DFT results

Task: estimate the r2SCAN meta-GGA result for Mn2FeSnN (space group P4/mmm, #123).
Answer: formation energy -0.21 eV/atom

Task: estimate the r²SCAN+U result for Sr8Fe2Ru2O13 (space group C2/m, #12).
Answer: formation energy -2.47 eV/atom

Q: What does r²SCAN+rVV10 give for Na3CeAc2Se6 (space group C2/m, #12)?
A: The formation energy is -1.98 eV/atom.

Task: estimate the r2SCAN meta-GGA result for Sc13Sn2 (space group P-1, #2).
Answer: formation energy -0.19 eV/atom